Computed values

When Ag2CuAlTe4 (I-4) is calculated with r2SCAN+rVV10, the electrons per atom (filled shells, Ag 4d) is 9.8, the band centre from the Fermi level (filled shells, Ag 4d) is -4.14 eV, the electrons per atom (filled shells, Cu 3d) is 9.7, the band centre from the Fermi level (filled shells, Cu 3d) is -2.57 eV, the electrons per atom (filled shells, Al 3p) is 1.9 and the electrons per atom (filled shells, Te 5s) is 1.8.

We ran r²SCAN on CrCoRh4Ga2 (P4/mmm) and found that its electrons per atom (filled shells, Cr 3d) is 4.8, its band centre from the Fermi level (filled shells, Cr 3d) is -2.27 eV, its electrons per atom (filled shells, Co 3d) is 7.6, its band centre from the Fermi level (filled shells, Co 3d) is -2.13 eV, its electrons per atom (filled shells, Rh 4d) is 8.4 and its band centre from the Fermi level (filled shells, Rh 4d) is -2.92 eV.

When the lanthanum palladium gallium germanide La$_2$Pd$_3$Ga$_4$Ge (#115) is calculated with r²SCAN, the electrons per atom (filled shells, La 5d) is 2.0, the band centre from the Fermi level (filled shells, La 5d) is -2.39 eV, the electrons per atom (filled shells, La 4f) is 0.2, the band centre from the Fermi level (filled shells, La 4f) is -1.75 eV, the electrons per atom (filled shells, Pd 4d) is 9.2 and the band centre from the Fermi level (filled shells, Pd 4d) is -3.39 eV.

When TlYBi2O6 (R3) is calculated with r²SCAN, the electrons per atom (filled shells, Bi 6s) is 1.7, the band centre from the valence band top (filled shells, Bi 6s) is -8.02 eV, the electrons per atom (filled shells, Bi 6p) is 1.4, the band centre from the valence band top (filled shells, Bi 6p) is -3.25 eV, the electrons per atom (filled shells, O 2p) is 5.0 and the band centre from the valence band top (filled shells, O 2p) is -2.14 eV.